Calculated properties

Task: estimate the DFT (PBEsol) result for germanium-site bismuth (BiGe) in AlC₂GeNb₄ (No. 187) (dopant: Bi, 25%).
Answer: density of states within about 0.4 eV of the Fermi level 0.435 states/eV per atom

Q: What does DFT (PBEsol) give for Pt substituting for Pd (site 1 of 5) in Pd7Ag5 (Pmm2) (1 in 21)?
A: The density of states within about 0.4 eV of the Fermi level is 0.832 states/eV per atom.

Q: What does DFT (r2SCAN) give for vanadium-site tungsten (W_V) in GaNi₂V (No. 225) (1 out of 8)?
A: The density of states within about 0.4 eV of the Fermi level is 0.824 states/eV per atom.

Task: estimate the hybrid DFT (HSE06) result for CoInSb (No. 216).
Answer: density of states within about 0.4 eV of the Fermi level 0.453 states/eV per atom